Simulation summary

Ba3P2F4 (P4/mmm, no. 123) | r²SCAN | bulk modulus 49 GPa
CrTi2N3 (Immm) | GGA-PBEsol | bulk modulus 293 GPa
Ta4O5 (P42/nmc) | r²SCAN | bulk modulus 272 GPa
Ga6RuMn (Cmmm, no. 65) | r²SCAN | bulk modulus 105 GPa
Sc2Ca2O5 (Cmcm, no. 63) | r²SCAN | bulk modulus 147 GPa
ordered FeGa0.25Al0.75 (Im-3m, no. 229) | GGA-PBEsol | bulk modulus 193 GPa
AlCu4LiO8 (F-43m, no. 216) | r²SCAN+U | bulk modulus 166 GPa
GaCuMn2 (P4/mmm, no. 123) | r²SCAN | bulk modulus 104 GPa
FeOCl-type zirconium nitride iodide | r²SCAN+rVV10 | bulk modulus 42 GPa
Ir3Ni2Th (P6/mmm, no. 191) | r²SCAN | bulk modulus 240 GPa
Zn7Cd5Ru12Sc24 (P4mm, no. 99) | r²SCAN+rVV10 | bulk modulus 110 GPa
Al15NiCo19 (I4, no. 79) | r²SCAN | bulk modulus 175 GPa
FeLuC (P4_2/mmc, no. 131) | r²SCAN | bulk modulus 124 GPa
Cd2TeSe (P-4m2) | r²SCAN+rVV10 | bulk modulus 48 GPa
ZrCa2S4 (Cmmm, no. 65) | r²SCAN+rVV10 | bulk modulus 49 GPa
Co7Ge (C2/m) | r²SCAN | bulk modulus 187 GPa
dicobalt silicide (Co2Si) (I4/mcm, no. 140) | r²SCAN | bulk modulus 208 GPa
Fe2CaSi2 (I4/mmm, no. 139) | r²SCAN | bulk modulus 93 GPa
B2 ZnTi | r²SCAN | bulk modulus 126 GPa
Th3P2N2 (R-3m, no. 166) | r²SCAN | bulk modulus 116 GPa
VTiPb2O6 (I4mm, no. 107) | r²SCAN+rVV10 | bulk modulus 72 GPa
thiospinel Cr4FeCuS8 | r²SCAN | bulk modulus 95 GPa
BaLu2S4 (Pnma) | r²SCAN | bulk modulus 68 GPa
Mn2V (I4/mmm, no. 139) | GGA-PBEsol | bulk modulus 276 GPa